NaGdF4 in #141 / r²SCAN with spin–orbit coupling / orbital moments (spins along c, Gd) 0.015 μB / orbital moments (spins along a, Gd) 0.015 μB